DFT results

Q: What does r2SCAN give for Sc3CuO (space group Cmcm, orthorhombic)?
A: The r2SCAN resistivity of a square wire of width 8 nm at 300 K, including any spin-orbit correction is 82.2 micro-ohm cm, the τ_Drude (300 K, r2SCAN, SOC-corrected where applicable) is 8.4 fs, the phonon-limited electrical resistivity at 77 K from the Ziman formula is 13.49 micro-ohm cm, the unscreened plasma frequency (r2SCAN, spin-orbit corrected where applicable) is 2.35 eV, the relative increase in electron-phonon resistivity with temperature at 300 K in r²SCAN (spin-orbit correction included, if any) is 0.380 % per K and the r2SCAN electrical resistivity anisotropy ratio (max/min, including any SOC correction) is 3.73.

Q: What does r2SCAN give for a (012)-oriented surface of AsPO5 (space group P2_12_12_1, orthorhombic)?
A: The surface energy is 1.18 J/m2.

Task: estimate the HSE06 result for Gd2Ti2O5Te2 (space group I4/mmm).
Answer: maximum on-site magnetic moment 6.93 Bohr magnetons, Js 0.00 T and energy of the lowest non-ferromagnetic order relative to the ferromagnetic state -2 meV per magnetic atom

Q: What does Boltzmann equation in r²SCAN, with Y's mass set to 45 give for Y4Zr3O12 (space group P-1, triclinic) (temperature: 300, grain: 20, mass of: Y, mass: 45.0)?
A: The orientation-averaged phonon thermal conductivity at 300 K from the Boltzmann transport equation using r²SCAN and a modified mass for one element is 6.38 W/m-K, the lattice thermal conductivity along the most conductive direction at 300 K (BTE, r2SCAN, atomic mass of one element changed) is 7.65 W/m-K, the lattice thermal conductivity along the least conductive direction at 300 K (BTE, r2SCAN, one element's atomic mass modified) is 5.41 W/m-K, the κ_lat anisotropy ratio (max/min) at 300 K from the r2SCAN phonon BTE with mass substitution on a single element is 1.41, the mean phonon thermal conductivity of the isotopically pure crystal at 300 K from the Boltzmann transport equation in r2SCAN, with the mass of one element altered is 6.42 W/m-K and the mean fractional linewidth ⟨Γ/ω⟩ at T = 300 K from the phonon BTE (r2SCAN, one element assigned a different mass) is 1.86 %.